DFT results

When F loss from PtF6⁺ to give PtF5⁺ in the gas phase is calculated with ωB97M-V//ωB97X-D3(BJ) (remark: not checked against measurements; far from the other functionals), the dissociation energy D_0 is 1.24 eV.

We ran ωB97M-V//ωB97X-D3(BJ) on the gas-phase dissociation GeH2(thf)⁺ → GeH(thf) + H⁺ (thf: tetrahydrofuran) (remark: not checked against measurements) and found that its dissociation energy D_0 is 9.39 eV.